Computed values

With DFT-HSE06, we obtain for N$_{\mathrm{i}}$ in cuprite (cuprous oxide) (remark: this charge state isn't settled) a nearest-neighbour distance d$_{NN}$ of N (neighbour: Cu), charge +1 of 1.90 Å, a nearest-neighbour distance d$_{NN}$ of N (neighbour: Cu), charge 0 of 1.90 Å, a nearest-neighbour distance d$_{NN}$ of N (neighbour: Cu), charge -1 of 1.87 Å and a nearest-neighbour distance d$_{NN}$ of N (neighbour: Cu), charge -2 of 1.83 Å.